Simulation summary

We ran r2SCAN+rVV10 with HSE06 band edges on ScSb(100) on top of AgAlSe2(110) (remark: this method failed a lab check: a barrier's change between two metals on one substrate) and found that its Schottky barrier to the conduction band is 0.733 eV and its Schottky barrier to the valence band is 1.58 eV.

We ran r2SCAN+rVV10 with HSE06 band edges on P63/mmc C(0001) on C2/c Bi2Ti4O11(100) (remark: this method failed a lab check: a barrier's change between two metals on one substrate) and found that its Schottky barrier to the conduction band is 1.20 eV and its Schottky barrier to the valence band is 2.36 eV.

We ran r2SCAN+rVV10 with HSE06 band edges on bcc W(111) on top of FeS2(100) (remark: this method failed a lab check: a barrier's change between two metals on one substrate) and found that its Schottky barrier to the conduction band is 0.402 eV and its Schottky barrier to the valence band is 1.84 eV.

We ran r2SCAN+rVV10 with HSE06 band edges on the Au(111)/SrO-terminated SrTiO3(001) interface and found that its Schottky barrier to the conduction band is 2.03 eV.

We ran r2SCAN+rVV10 with HSE06 band edges on TiSe2(0001) on top of Zn2SnO4(101) [spinel (111)] (remark: this method failed a lab check: a barrier's change between two metals on one substrate) and found that its Schottky barrier to the conduction band is 1.76 eV and its Schottky barrier to the valence band is 1.05 eV.

When Cu3Sn(100) on top of ScBO3(10-11) is calculated with r2SCAN+rVV10 with HSE06 band edges (remark: this method failed a lab check: a barrier's change between two metals on one substrate), the Schottky barrier to the conduction band is 2.61 eV and the Schottky barrier to the valence band is 3.71 eV.

We ran r2SCAN+rVV10 with HSE06 band edges on Cr(110) on CaMoO4(001) (scheelite structure) and found that its Schottky barrier to the conduction band is 0.584 eV.

We ran r2SCAN+rVV10 with HSE06 band edges on Ag(100) on top of SrS2(112) (remark: this method failed a lab check: a barrier's change between two metals on one substrate) and found that its Schottky barrier to the conduction band is 1.27 eV and its Schottky barrier to the valence band is 1.10 eV.

When NiSi(001) on top of Zr3N4(101) is calculated with r2SCAN+rVV10 with HSE06 band edges (remark: this method failed a lab check: a barrier's change between two metals on one substrate), the Schottky barrier to the conduction band is 0.249 eV and the Schottky barrier to the valence band is 1.71 eV.

When Al(110) on top of BaCu2S2(101) is calculated with r2SCAN+rVV10 with HSE06 band edges (remark: this method failed a lab check: a barrier's change between two metals on one substrate), the Schottky barrier to the conduction band is 0.912 eV and the Schottky barrier to the valence band is 1.12 eV.

When LaGa2(0001) on top of KInTe2(100) is calculated with r2SCAN+rVV10 with HSE06 band edges (remark: this method failed a lab check: a barrier's change between two metals on one substrate), the Schottky barrier to the conduction band is 0.00917 eV and the Schottky barrier to the valence band is 1.60 eV.

When Cu3Sn(001) on top of Bi2TeO6(110) is calculated with r2SCAN+rVV10 with HSE06 band edges (remark: this method failed a lab check: a barrier's change between two metals on one substrate), the Schottky barrier to the conduction band is 0.0159 eV and the Schottky barrier to the valence band is 2.95 eV.

We ran r2SCAN+rVV10 with HSE06 band edges on monolayer MoTe2 on PdBi2 (remark: this method failed a lab check: a barrier's change between two contacts, against spectra) and found that its Schottky barrier to the conduction band is 0.362 eV and its Schottky barrier to the valence band is 1.01 eV.

We ran r2SCAN+rVV10 with HSE06 band edges on the Pb(111)/anatase-type TiO2(001) interface and found that its Schottky barrier to the conduction band is 0.0629 eV.

We ran r2SCAN+rVV10 with HSE06 band edges on monolayer PdSe2 on Cr(100) (remark: the sheet didn't stay whole; this method failed a lab check: a barrier's change between two contacts, against spectra) and found that its Schottky barrier to the conduction band is 1.39 eV and its Schottky barrier to the valence band is 0.851 eV.

We ran r2SCAN+rVV10 with HSE06 band edges on Ti3Al(0001) on top of Ba2ZrS4(001) (remark: this method failed a lab check: a barrier's change between two metals on one substrate) and found that its Schottky barrier to the conduction band is -1.33 eV and its Schottky barrier to the valence band is 2.69 eV.

We ran r2SCAN+rVV10 with HSE06 band edges on Al(100) on top of LaCuO2(01-12), fit 2 (remark: this method failed a lab check: a barrier's change between two metals on one substrate) and found that its Schottky barrier to the conduction band is 1.02 eV and its Schottky barrier to the valence band is 2.80 eV.

We ran r2SCAN+rVV10 with HSE06 band edges on I41/amd YSi2(103) on P63/mmc MnTe(10-12) (remark: this method failed a lab check: a barrier's change between two metals on one substrate) and found that its Schottky barrier to the conduction band is 0.905 eV and its Schottky barrier to the valence band is 0.160 eV.

When TiAl(101) on top of RbAgO(101) is calculated with r2SCAN+rVV10 with HSE06 band edges (remark: this method failed a lab check: a barrier's change between two metals on one substrate), the Schottky barrier to the conduction band is 0.575 eV and the Schottky barrier to the valence band is 2.31 eV.

When P4/mbm Mo3B2(100) on P-3m1 BaMg2As2(10-11) is calculated with r2SCAN+rVV10 with HSE06 band edges (remark: this method failed a lab check: a barrier's change between two metals on one substrate), the Schottky barrier to the conduction band is 0.258 eV and the Schottky barrier to the valence band is 1.32 eV.

When ScNi2(100) on top of La2O2S(0001) is calculated with r2SCAN+rVV10 with HSE06 band edges (remark: this method failed a lab check: a barrier's change between two metals on one substrate), the Schottky barrier to the conduction band is 0.940 eV and the Schottky barrier to the valence band is 3.14 eV.

We ran r2SCAN+rVV10 with HSE06 band edges on δ-NbN(100) on top of GeS(100) (remark: this method failed a lab check: a barrier's change between two metals on one substrate) and found that its Schottky barrier to the conduction band is 0.185 eV and its Schottky barrier to the valence band is 1.50 eV.

We ran r2SCAN+rVV10 with HSE06 band edges on Fm-3m Cu(110) on I-42d AgInSe2(110) (remark: this method failed a lab check: a barrier's change between two metals on one substrate) and found that its Schottky barrier to the conduction band is -0.225 eV and its Schottky barrier to the valence band is 1.11 eV.

When Pd(100) on top of LaCuO2(01-12) is calculated with r2SCAN+rVV10 with HSE06 band edges (remark: this method failed a lab check: a barrier's change between two metals on one substrate), the Schottky barrier to the conduction band is 2.09 eV and the Schottky barrier to the valence band is 1.73 eV.